Computed values

Q: What does r²SCAN give for Ag3(NO3)2(SCN) (P-1, No. 2)?
A: The calculated least direct gap is 2.47 eV.

Q: What does r²SCAN+rVV10 give for C16H19NO (P-1, No. 2)?
A: The calculated least direct gap is 2.85 eV.

Q: What does HSE give for potassium pentavanadate (K3V5O14) (P31m, No. 157)?
A: The calculated least direct gap is 3.61 eV and the calculated band gap with spin-orbit coupling is 3.52 eV.

Q: What does HSE give for Ba2Ge2Se5 (Pnma, No. 62)?
A: The calculated least direct gap is 2.08 eV and the calculated band gap with spin-orbit coupling is 1.99 eV.

Q: What does HSE give for C8H5N5 (P-1, No. 2)?
A: The calculated least direct gap is 4.38 eV and the calculated band gap with spin-orbit coupling is 4.36 eV.

Q: What does HSE give for Cu2ZnSnTe2Se2 (Fmm2, No. 42)?
A: The calculated least direct gap is 0.37 eV, the calculated band gap with spin-orbit coupling is 0.17 eV and the calculated least direct gap with spin-orbit coupling is 0.27 eV.

Q: What does HSE give for Sr4Al6MoO16 (I-4m2, No. 119)?
A: The calculated least direct gap is 5.09 eV and the calculated band gap with spin-orbit coupling is 5.09 eV.

Task: estimate the HSE result for La2CoGaO6 (R-3).
Answer: calculated least direct gap 3.68 eV and calculated band gap with spin-orbit coupling 3.67 eV

Q: What does HSE give for Na2Cu2Zr3S8 (C2/m)?
A: The calculated least direct gap is 1.65 eV and the calculated band gap with spin-orbit coupling is 1.59 eV.

Task: estimate the HSE result for C15H21Br3 (R3, No. 146).
Answer: calculated least direct gap 4.52 eV and calculated band gap with spin-orbit coupling 4.47 eV

Q: What does HSE give for BaLaF6 (P-1, No. 2)?
A: The calculated least direct gap is 2.82 eV.

Task: estimate the HSE result for chromium(III) oxyhydroxide (CrO(OH)) (Pmn21, No. 31).
Answer: calculated least direct gap 4.58 eV

Q: What does HSE give for Tutton's salt Tl2Co(SO4)2·6H2O?
A: The calculated least direct gap is 5.05 eV and the calculated band gap with spin-orbit coupling is 5.04 eV.

Task: estimate the r²SCAN+rVV10 result for C9H9Br2CuN2 (C2/m, No. 12).
Answer: calculated least direct gap 0.39 eV

Task: estimate the r²SCAN+rVV10 result for Tl3ErBr6 (C2) (remark: 4f levels left out).
Answer: calculated least direct gap 3.51 eV

Q: What does HSE give for AgPtAsS2 (Cmc21, No. 36)?
A: The calculated least direct gap is 1.12 eV, the calculated band gap with spin-orbit coupling is 0.69 eV and the calculated least direct gap with spin-orbit coupling is 1.18 eV.

Q: What does HSE give for Na2CaMnBr6 (R3, No. 146)?
A: The calculated least direct gap is 5.25 eV.

Q: What does HSE give for La2NiRhO6 (P21/c, No. 14)?
A: The calculated least direct gap is 1.65 eV.

Task: estimate the r²SCAN result for Ca2ZnWO6 (C2/m, No. 12).
Answer: calculated least direct gap 3.43 eV and calculated band gap with spin-orbit coupling 3.23 eV

Q: What does HSE give for TlFe(SeO4)2 (R-3, No. 148)?
A: The calculated least direct gap is 3.28 eV and the calculated band gap with spin-orbit coupling is 3.24 eV.

Q: What does HSE give for K2NpSnO6 (Fm-3m, No. 225)?
A: The calculated least direct gap is 3.41 eV.

Q: What does HSE give for Np6PuN12 (R-3)?
A: The calculated least direct gap is 1.13 eV.

Q: What does HSE give for Tl2Sr(SeO3)2 (C2/m, No. 12)?
A: The calculated least direct gap is 3.77 eV, the calculated band gap with spin-orbit coupling is 3.21 eV and the calculated least direct gap with spin-orbit coupling is 3.64 eV.

Task: estimate the r²SCAN result for TlCuNpS3 (Cmcm, No. 63).
Answer: calculated least direct gap 0.91 eV